Simulation summary

With ωB97M-V//r2SCAN+rVV10 with a CCSD(T) cluster correction, we obtain for the etch step (*O)2Si(OH)2 + HF(g) + HF(g) → (*O)SiF(OH)2 + *OH + HF(g) (HF breaking the Si-O back bond, with a second HF as the proton's relay) on OH-terminated a-SiO2, 4.1 OH/nm² (1.45 nm² cell, Si site starting with 1.60, 1.63, 1.64 and 1.64 Å bonds to O) (remark: not checked against measurements; a better way to the gas may need less; one patch of a glass that a learned potential made; one site of one small amorphous model; the surface is metastable, as it has a lower form) a desorption energy of the gaseous reaction product of 0.25 eV.
Calculations on the etch step (*Si)(*SiF)2SiF + H2O(g) → (*Si)(*SiF)2Si(OH) + HF(g) (H2O replacing F) on Si(110), with one F on each top Si atom (1.25 nm² cell) with RPBE//r2SCAN+rVV10 (remark: not checked against measurements; includes a rearrangement after desorption) yield an energy required to desorb the volatile reaction product of -0.79 eV.
With RPBE//r2SCAN+rVV10, we obtain for the reaction H* + H* → H2(g) (recombinative desorption) at two neighbouring top atoms (Ga-H and Ga-H) on H-covered GaN(0001), with one Sc atom in the nearest like top site that isn't bonded to the site (H coverage of 3/4 monolayer, surface supercell of 1.05 nm²) (remark: not checked against measurements; includes a rearrangement after desorption) an energy cost of desorbing the gaseous product from the surface of -1.02 eV.
Calculations on the etch step *Al + *OH + HCl(g) → *Al-Cl + H2O(g) (HCl turning OH into H2O) on AlN(0001) with 0.75 ML OH and 0.25 ML H2O on the top-layer Al sites (1.00 nm² slab model) with HSE06-D3(BJ)//r2SCAN+rVV10 (remark: not checked against measurements; includes a rearrangement after desorption; other bonds change too; the polar slab has an unscreened field; the surface is metastable, as it has a lower form) yield an energy required to desorb the volatile reaction product of 0.17 eV.
Calculations on the reaction NH2* + H2S → SH* + NH3 (surface group's replacement) on amorphous Si3N4 with 4.3 NH2 and 4.3 NH per nm² (lateral cell size 1.16 nm²) with RPBE//r2SCAN+rVV10 (remark: not checked against measurements; includes a rearrangement after desorption; its edge-sharing tetrahedra may be unusually reactive; one patch of a glass that a learned potential made; the by-product is still bonded) yield a ΔE for desorption of the volatile product of -0.91 eV.
Calculations on the etch step (*NH)(*O)SiF2 + HF(g) + H2O(g) → (*NH)SiF3 + *OH + H2O(g) (HF breaking the Si-O back bond, with H2O as the proton's relay; once the site has reacted with 1 HF) on a-Si2N2O (1.7 NH2 nm⁻², 3.4 OH nm⁻², 3.4 NH nm⁻²) (reactive Si, pre-reaction bond lengths F 1.58, F 1.60, O 1.62, N 1.68 Å, 1.62 Å bond broken, 1.18 nm² supercell) with RPBE//r2SCAN+rVV10 (remark: not checked against measurements; a better way to the gas may need less; its edge-sharing tetrahedra may be unusually reactive; one patch of a glass that a learned potential made; one site of one small amorphous model; the surface is metastable, as it has a lower form) yield an energy required to desorb the volatile reaction product of -0.18 eV.